Computed values

## Y₆Sn₂SbSe₃ in C2/m
r²SCAN+rVV10 results
interband ε2 (3 eV): 9.1
interband ε2 (5 eV): 8.0

## MgIrTlH₆ (magnesium iridium thallium hydride) in P312
DFT-r2SCAN results
energy above hull: 27 meV/atom
cohesive energy: 3.00 eV/atom
density: 6.28 g/cm³
formation energy with spin-orbit coupling: -0.207 eV/atom

## Cs₂FeCl₅ (cesium iron chloride) in P2₁/c
r²SCAN+U+rVV10 results
mean Bader basin volume (Cs): 38.5 Å³
mean Bader basin volume (Fe): 11.1 Å³
mean Bader basin volume (Cl): 35.2 Å³

## ZnGe₂Br₆ in C2/c
r²SCAN+rVV10 shifted to the HSE06 gap results
refractive index at 589 nm (along b): 2.27
refractive index at 589 nm (at 46° from a): 2.29
refractive index at 589 nm (at 17° from c): 2.44

## Hf5ZnSn3 in P63/mcm
DFT-r2SCAN results
states at the Fermi level: 0.63 per eV per atom

## Pr₃IrO₇ (praseodymium iridium oxide) in Cmcm
DFT-r2SCAN results
electron mass (along c): 1.5 m_e
electron mass (along a): 7.3 m_e
electron mass (along b): 15 m_e

## C₈H₁₂Br₄CuN₆ in P2₁/c
r²SCAN+rVV10 shifted to the HSE06 gap results
refractive index at long wavelengths: 1.90
electronic permittivity: 3.62
refractive index at 589 nm: 2.04
birefringence at long wavelengths: 0.204
birefringence at 589 nm: 0.243
onset of direct absorption at 1 per μm: 2.34 eV

## Ca₃Ga₄Ge₄ (calcium gallium germanide) in C2/m
DFT-r2SCAN results
mean Bader charge (Ca): 1.39 e
mean Bader charge (Ga): -0.19 e
mean Bader charge (Ge): -0.85 e

## Li₂ZnN₂H₂ in Pbcn
DFT-r2SCAN results
mean Bader charge (Li): 0.87 e
mean Bader charge (Zn): 1.00 e
mean Bader charge (N): -1.66 e
mean Bader charge (H): 0.29 e

## Ba₂BiI (barium bismuth iodide) in R-3m
DFT-HSE06 results
calculated band gap: 1.36 eV

## C₁₆H₁₃Br₂ClN₂O₃ in P2₁
r²SCAN+rVV10 shifted to the HSE06 gap results
refractive index at long wavelengths: 1.77
electronic permittivity: 3.12
refractive index at 589 nm: 1.81
birefringence at long wavelengths: 0.228
birefringence at 589 nm: 0.251
Abbe number: 25

## Nd₃CuGeSe₇ in P6₃
r²SCAN+rVV10 shifted to the HSE06 gap results
refractive index at long wavelengths: 2.82
electronic permittivity: 7.97
refractive index at 589 nm: 3.12
birefringence at long wavelengths: 0.076
birefringence at 589 nm: 0.131
onset of direct absorption at 1 per μm: 2.44 eV

## BaO in Pm-3n
r²SCAN+rVV10 shifted to the HSE06 gap results
direct absorption at 589 nm: 0.00 per μm
efficiency of an ideal solar cell 0.5 μm thick by direct absorption: 1.2 %

## FeSCl₇ in P2₁/c
r²SCAN+U+rVV10 results
distance to the next valence band of its spin: 0.00 eV

## Ti₆IrSe₂ (titanium iridium selenide) in P-62m
DFT-r2SCAN results
interband ε2 (0.5 eV): 64
interband ε2 (0.75 eV): 64
interband ε2 (1 eV): 37
interband ε2 (1.25 eV): 39
interband ε2 (1.5 eV): 35
interband ε2 (2 eV): 28

## Sr-Au-Ga-Sn compound Sr₂Au₄GaSn₃ in P-4m2
DFT-r2SCAN results
width of hyperbolic range: 0.00 eV
mean interband ε2 from 800 to 2500 nm: 27

## Sr-Zn-Al compound Sr₃ZnAl₄ in Pmmn
DFT-r2SCAN results
elastic constant (C11): 82.5 GPa
elastic constant (C12): 22.4 GPa
elastic constant (C13): 18.6 GPa
elastic constant (C22): 57.1 GPa
elastic constant (C23): 12.9 GPa
elastic constant (C33): 106 GPa

## BaFe₄Sb₂O₁₂ in I4/m
r²SCAN+U results
mean Bader charge (Ba): 1.70 e
mean Bader charge (Fe): 1.94 e
mean Bader charge (Sb): 3.06 e
mean Bader charge (O): -1.30 e

## Y-Co-Ga compound YCo₂Ga₃ in P6/mmm
DFT-r2SCAN results
wavelength (dip in reflectance): 490 nm
reflectance (dip in reflectance): 36 %

## Sr-Mg-Au compound SrMgAu₂ in R-3m
DFT-r2SCAN results
electrons per atom (filled shells, Au 5d): 9.8
band centre from the Fermi level (filled shells, Au 5d): -4.86 eV

## Nb-Ir-In compound NbIrIn in P-62m
DFT-r2SCAN results
plasma frequency: 3.23 eV
rms Fermi velocity: 4.15 ×10⁵ m/s
resistivity times mean free path: 21.0 ×10⁻¹⁶ Ω m²
lowest plasma frequency: 2.33 eV
highest plasma frequency: 4.52 eV
resistivity times mean free path along best axis: 10.4 ×10⁻¹⁶ Ω m²

## CsRbV2O6 in C2/c
DFT-r2SCAN results
electron density of states mass: 3.5 m_e
effective density of conduction states at 300 K: 1.6e+20 per cm³
distance to the next conduction band: 0.06 eV
hole mass: 16 m_e
hole density of states mass: 14 m_e
effective density of valence states at 300 K: 1.4e+21 per cm³

## C13H7F4N in P21
r²SCAN+rVV10 results
nearest neighbours (C–H): 1.08 Å
nearest neighbours (C–N): 1.28 Å
nearest neighbours (C–F): 1.34 Å
nearest neighbours (C–C): 1.38 Å

## Rb₂HPO₃ in Pnma
DFT-r2SCAN results
electrons per atom (filled shells, Rb 4p): 6.0
band centre from the valence band top (filled shells, Rb 4p): -9.03 eV
electrons per atom (filled shells, H 1s): 1.2
band centre from the valence band top (filled shells, H 1s): -3.77 eV
electrons per atom (filled shells, P 3p): 1.5
band centre from the valence band top (filled shells, P 3p): -4.86 eV

## C₁₄H₁₂Br₂O₆Zn in C2/c
DFT-r2SCAN results
r2SCAN gap without the coupling: 3.66 eV

## Ba-Pt-In compound Ba₂PtIn in Amm2
DFT-r2SCAN results
nearest neighbours (Pt–In): 2.71 Å
nearest neighbours (Ba–Pt): 3.27 Å
nearest neighbours (Ba–In): 3.47 Å

## Cs₃ThF₇ (cesium thorium fluoride) in Cm
r²SCAN shifted to the HSE06 gap results
refractive index at long wavelengths: 1.46
electronic permittivity: 2.14
refractive index at 589 nm: 1.47
birefringence at long wavelengths: 0.005
birefringence at 589 nm: 0.005
Abbe number: 81
lab value: Cs3ThF7 (phase not stated): refractive index 1.464 (at 589 nm)

## Sc₂Mn₁₂Si₇ (scandium manganese silicide) in P-6
DFT-r2SCAN results
magnetisation: 0.031 T
spin polarisation at Fermi level: -10 %

## Mg₆VO₈ (magnesium vanadium oxide) in Fm-3m
r²SCAN+U results
magnetisation: 0.079 T

## V-Ir-Pt compound V₅Ir₂Pt₄ in Pbam
DFT-r2SCAN results
mean Bader charge (V): 1.24 e
mean Bader charge (Ir): -1.03 e
mean Bader charge (Pt): -1.04 e

## CsPb₂IF₄ in P4/mmm
DFT-HSE06 results
calculated band gap: 3.16 eV

## Mg₂Ru₂Ge (magnesium ruthenium germanide) in P4/mbm
DFT-r2SCAN results
permittivity at 633 nm (ε1): 8.1
permittivity at 633 nm (ε2): 16